Simulation summary

We ran r²SCAN on vanadium diffusion via vacancies in WC in P-6m2 (on the W sublattice, in a pair with one W vacancy) and found that its q_Bader(V) at the transition state is 1.48 e, its μ(V) at the transition state is 0 μB, its V_rel (saddle point) is -1.8 Å^3 and its closest V-C contact in the saddle-point configuration is 2.17 Å.
When vanadium hopping between interstitial positions in TiSi2 in Fddd (axes labelled in order of increasing length, a to c) is calculated with r²SCAN, the Bader charge of V in the lowest-energy configuration is 0.49 e, the μ(V) in the lowest-energy state is 0 μB, the defect relaxation volume in the ground state is 18.9 Å^3, the shortest V–Si interatomic distance in the most stable configuration is 2.30 Å and the shortest V–Ti interatomic distance in the most stable configuration is 2.46 Å.
When substitutional vanadium on the Si site in Ni2Si in Pnma is calculated with r²SCAN, the q_Bader(V) is 1.13 e, the local magnetic moment on V is 0 μB, the Ω_rel is 2.0 Å^3, the minimum V-Ni distance is 2.34 Å and the minimum V-Si distance is 2.93 Å.